Calculated properties

- Eu₂O₂S (P3̄m1, No. 164): DFT (r2SCAN) cell volume per atom 17.6 Å^3/atom